Computed values

We ran HSE06-D3(BJ) on the band of the antisymmetric N-H stretch of NH2 bonded to Si (2 modes per cell) at the reacting site after the step N-H* + HfCl4 → N-HfCl3* + HCl on α-cristobalite SiO2(101) surface with 4.9 NH2/nm² (cell area 1.6 nm²) (remark: such values missed their lab check in r2SCAN+rVV10; one of several forms of this termination; the product may have lower forms) and found that its intensity-weighted band centre (harmonic) is 3609 cm^-1.
We ran DFT-r2SCAN on a Ga atom (neighbours O at 1.81, 1.82, 1.87 and 1.88 Å; nearest metal Ga at 3.10 Å; 4.89 Å from the defect) at an O vacancy holding one H (charge 0; as H on metal; the missing O was bonded to 2 Ga and 2 Zn; nearest metals Zn at 1.8 Å, Ga at 1.9 Å, Ga at 2.0 Å, Zn at 2.2 Å and Ga at 3.3 Å) in amorphous Ga-Zn oxide (Ga:Zn = 5:1) (remark: not checked against measurements; a learned potential made the glass; it may ionize in a larger cell; this method's Ga and In couplings were 30 to 70% too small in two measured radicals; the isotropic part lacks core polarization; this form is never the stable one in HSE06) and found that its isotropic ⁶⁹Ga hyperfine interaction A_iso is 174 MHz, its smallest-magnitude principal value of the ⁶⁹Ga hyperfine tensor is 170 MHz, its intermediate-magnitude principal component of the gallium-69 hyperfine interaction is 170 MHz and its principal ⁶⁹Ga HFCC (largest in magnitude) is 182 MHz.
We ran HSE06 on r²SCAN geometries on an O atom (bonded to 3 In and 1 Zn; 3.69 Å from the defect) at two interstitial H from a split H2 (charge 0; as one H on metal and a hydroxyl; the metals nearest to either H are Zn at 1.7 Å, Zn at 1.8 Å, In at 2.7 Å, Zn at 2.7 Å and Zn at 2.7 Å) in amorphous In-Ga-Zn oxide (In:Ga:Zn = 5:1:6) (remark: such values missed their lab check; a learned potential made the glass) and found that its nuclear quadrupole coupling constant C_Q of ¹⁷O is 3.27 MHz.
When a C atom (bonded to O and 2 C) of intact adsorbed acetylacetone (enol) on bare β-Ga2O3 (010) surface (0.73 nm⁻² coverage) is calculated with r²SCAN+rVV10 (remark: the surface is metastable, as it has a lower form; at best metastable, as a reacted form is lower; a bond of the surface opens), the r(C-O) is 1.27 Å, the length of the shortest carbon–carbon bond is 1.42 Å, the longest C–C bond length is 1.49 Å and the vertical offset Δz from the highest non-H atom of the pre-adsorption surface is 2.0 Å.
When an N atom (bonded to 2 C and Si, and to In of the surface; one of 2 alike) of intact adsorbed SiMe2(NMe2)2 on uncovered (111) face of In2O3 in its bixbyite form (0.56 nm⁻² coverage) is calculated with r²SCAN on r²SCAN+rVV10 geometries, the Q_Bader of N (ground state) is -1.47 e, the net Bader charge of the core-ionized nitrogen atom, core-hole charge included is -1.30 e, the screening electrons gained by the adsorbate with the core hole (Bader count, which overstates charge transfer) is 0.19 and the spread of the N 1s initial-state shifts across like atoms (highest minus lowest) is 0.07 eV.
We ran harmonic transition-state theory on r²SCAN+rVV10//rev-vdW-DF2 on the reaction CN* → C* + N* on Al-terminated NiAl(100) (remark: the same calculation in rev-vdW-DF2 missed its lab check on barriers) and found that its log10 of the forward rate constant in s⁻¹ at 200 °C is -5.0, its log10 of the forward rate constant in s⁻¹ at 300 °C is -1.8, its log10 of the forward rate constant in s⁻¹ at 400 °C is 0.4 and its base-10 logarithm of the per-site reverse rate constant in s⁻¹ at 300 °C and unit coverages is -13.9.
When Al- and H-doped o-ZrO2 (Pca2₁), Al on 6.25% of cation sites and H on 3.12% of anion sites (zero stress, single Zr30Al2O62H2 SQS cell, homogeneous polarization switching with polar and spacer layers interchanged) is calculated with r²SCAN+rVV10, the mean anion displacement relative to the cations is 0.491 Å and the effective anion charge averaged over the switching path is -1.95 e.
When an ordered monolayer of the amine C10H6F17N (R-NH2 → RNH2*, R = 1H,1H,2H,2H-perfluorodecyl) on clean cobalt (0001) surface (areal density 3.17 nm⁻², 1-molecule supercell) is calculated with rev-vdW-DF2 (remark: this kind of calculation missed its lab check; such changes were mostly too negative), the work function shift relative to the uncoated surface is -1.33 eV.
We ran binary-encounter-Bethe (BEB) theory on G0W0 levels//ωB97X-D3(BJ) on gaseous La(NEtMe)2(OH) (name: bis(ethylmethylamido)(hydroxo)lanthanum) (remark: not checked against measurements) and found that its total ionization cross section at an incident electron energy of 50 eV is 31.1 Å², its total ionization cross section at an incident electron energy of 70 eV is 32.7 Å², its total ionization cross section at an incident electron energy of 100 eV is 31.6 Å², its total ionization cross section at an incident electron energy of 200 eV is 24.9 Å², its total ionization cross section at an incident electron energy of 500 eV is 14.5 Å² and its total ionization cross section at an incident electron energy of 1000 eV is 8.78 Å².
We ran PW6B95-D3(BJ)//ωB97X-D3(BJ) on the gas-phase protolysis WOF4 + H2O2 → WO(OOH)F3 + HF (remark: the same calculation in ωB97M-V missed its lab check on transition metals' reaction enthalpies) and found that its heat of reaction ΔH at 298 K is 11.3 kJ mol⁻¹.
When SiH3CH3(ads) → CH3(ads) + SiH3(ads) on the Si-terminated (10-12) surface of NbSi2 at a CH3O precoverage of 7.8 nm⁻² (surface cell area 1.53 nm²) is calculated with rev-vdW-DF2 (remark: this method missed its lab check on clean surfaces' barriers; the surface itself rearranges; the layer rearranges into a higher form than its reference, and a lower one may exist; the clean surface was searched harder than the layer; only an estimate, as no saddle converged; it binds differently on the clean surface), the TS energy shift, covered minus clean surface, gas-referenced is 1.67 eV.
When a Si vacancy near the interface of HfO2/SiO2 on Si(110) (6.5 Å into the Si from interface 1, the upper (110) face of Si against SiO2, at a site bonded to 4 Si) is calculated with DFT-HSE06 (remark: one site in one model; one charge is only metastable; a nearby site is lower; a lower state of another sort isn't counted; this method missed its lab check), the (+2/+1) charge transition level above the Si VBM is -0.20 eV, the E_c − E(+2/+1), Si is 1.33 eV, the +2/+1 trap level above the valence band edge of amorphous SiO2 is 3.36 eV, the E_c − E(+2/+1), amorphous SiO2 is 4.12 eV, the +2/+1 trap level above the valence band edge of amorphous HfO2 is 2.67 eV and the E_c − E(+2/+1), amorphous HfO2 is 2.88 eV.
When the reaction In (adatom) + Ga (top layer) → In (top layer) + Ga (adatom) (incorporation of an adatom) on adsorbate-free GaSb(110) (1.58 nm² surface cell) is calculated with r²SCAN+rVV10 (remark: includes a rearrangement of the surface), the net Bader charge of the In adatom is 0.37 e.
We ran DFT-r2SCAN on an O atom (bonded to 1 In and 3 Zn; 2.69 Å from the defect) at interstitial H (charge -1; as H on metal; nearest metals Zn at 1.6 Å, In at 1.9 Å, Zn at 2.2 Å, Zn at 3.1 Å and In at 3.2 Å) in amorphous In-Zn oxide (In:Zn = 1:5) (remark: not checked against measurements; a learned potential made the glass; usually not the lowest form at this charge; includes a lasting rearrangement of the glass; without the cell's charged background, about 0.2 eV higher per unit of positive charge; with the core hole its sign may differ) and found that its initial-state contribution to the O 1s binding energy shift from the average over O atoms in the defect-free film is 0.21 eV and its defect-induced initial-state shift in the O 1s binding energy of the same atom is 0.17 eV.
When Br-substituted 2H-MoS2 (P63/mmc, 1% of S replaced, N_Br = 3.7×10²⁰ cm⁻³) (bulk layered crystal, periodic array of neutral dopants, at the undoped r2SCAN+rVV10 lattice, site symmetry m) is calculated with r²SCAN+rVV10 (remark: not checked against measurements; another form is close in energy, and other methods may prefer it), the average first-shell distance around bromine is 2.665 Å, the shortest Br nearest-neighbor distance is 2.607 Å, the maximum Br–ligand bond length is 2.781 Å, the Br off-center displacement is 0.33 Å, the net magnetisation per impurity atom is 1 μ_B and the average nearest-neighbor distance of the replaced atom in the undoped crystal is 2.405 Å.
When Be_{Al} in ordered AlSb0.75As0.25 (P-43m, No. 215) (chemically ordered alloy) is calculated with r²SCAN+rVV10, the Q_Bader(Be), q = -1 is 1.51 e.
When a shorted capacitor of polar (Pca21) Hf0.5Zr0.5O2 (001) between Nb-ended NbN(111) electrodes (8 cation planes thick, ordered alloy, rock-salt NbN strained to fit the film, abrupt single-domain model, polarization counted from cubic fluorite, polarized from bottom to top, with one O moved from the film's outermost layer into the electrode at the bottom interface, one per 79 Å², neutral cell, planes counted from the interface that the polarization points away from) is calculated with r²SCAN+rVV10 (remark: not checked against measurements; an electrode reconstructed; the defect may be spread over several sites), the layer-averaged cation Bader charge (cation layer 7) is 2.64 e and the layer-averaged cation Bader charge (cation layer 8) is 2.13 e.
We ran LDA on r²SCAN+rVV10 geometries on a free-standing (010) slab of polar orthorhombic (Pca21) Hf0.5Zr0.5O2 with 6 cation layers (polar axis [001], Hf planes alternating with Zr planes, O → 2 F substitution at a coverage of 2 per 27 Å² on each surface) (remark: not checked against measurements; the bare film is only metastable; it may have no barrier to the lower form; only metastable) and found that its energy of the exchange reaction between the bare film and HF, evolving H2O, per O replaced by 2 F (negative if exothermic) is -2.609 eV.
We ran rev-vdW-DF2//r²SCAN+rVV10 on the reaction NH2(surface) + HCl(g) → Cl(surface) + NH3(g) on GaN (0001) face bearing NH3 on one in four first-layer Ga atoms and NH2 on all the others, once Cl has displaced 8.6 NH2/nm² (1.05 nm² surface cell) (remark: not checked against measurements; the polar slab has an unscreened field) and found that its ΔE_r averaged over coverage from 0 to this value is -0.79 eV and its mean energy change of the reaction on going from 5.7 nm⁻² to this coverage is -0.47 eV.
When a C_{O}-Ge_{Zr} pair in monoclinic ZrO2 (charge +4, at a 3-fold site of O, C1 symmetry, local vibrational mode: the 2nd highest of 3, mainly a stretch of O-C) is calculated with DFT-r2SCAN (remark: its lab check passed, but had no case like this), the harmonic vibrational frequency shift on substituting ¹³C for the defect's ¹²C is -35.4 cm^-1 and the change in harmonic vibrational frequency on ¹⁸O labelling of one ¹⁶O lying 1.28 Å from the C of the defect is -26.2 cm^-1.
We ran harmonic transition-state theory on RPBE//rev-vdW-DF2 on cleavage of WOCl4* into WOCl3* + Cl* on a tetragonal WSi2(112) slab terminated by Si and pre-covered by 4.8 CH3 per nm² (surface cell area 1.24 nm²) (remark: the surface itself rearranges; the layer rearranges into a higher form than its reference, and a lower one may exist; DFT didn't follow the whole path; may be too fast, as any rise to the separated fragments isn't counted) and found that its log10 of the reactive sticking coefficient at 300 °C, neglecting site blocking by the layer is -29.7.
We ran r²SCAN on HSE06 geometries on a vanadium-on-Al substitution in α-Al2O3 (R-3c, No. 167) (charge 0, spin 1, about C3 symmetry, nucleus: Al with 6 O at 1.85 to 1.97 Å, 3.52 Å from the atom with the most spin, mean of 6 alike) (remark: the isotropic part lacks core polarization) and found that its ²⁷Al Fermi contact coupling A_iso is 3.72 MHz and its b(²⁷Al) = (A_∥ − A_iso)/2 is 0.62 MHz.
When the etch step *In + *AsH2 + HF(g) → *In-F + AsH3(g) (HF turning AsH2 into AsH3, with its F going to In; once the site has reacted with 2 HF) on adsorbate-free In0.5Ga0.5As(110) (1.46 nm² surface cell) is calculated with r²SCAN+rVV10 (remark: its k-points omit Γ, so the gap may be too wide; the alloy is an ordered stand-in), the slab HOMO energy vs. vacuum before the reaction step is -5.48 eV, the pre-reaction lowest unoccupied energy level of the slab with respect to vacuum is -3.79 eV, the position of the slab's highest occupied electronic level after the step and loss of any gaseous product (vacuum level set to zero) is -5.74 eV and the E_LUMO of the reacted slab (E_vac = 0, any gas product removed) is -4.05 eV.
We ran PBEsol on r²SCAN geometries on Hf diffusion by exchange with a vacancy in Al3 Nb1 (I4/mmm, No. 139) (substituting for Al, as a complex with a vacant Al site) (remark: the same calculation in r2SCAN missed its lab check; an upper bound) and found that its extrinsic diffusion activation energy (fixed vacancy concentration) is 1.06 eV.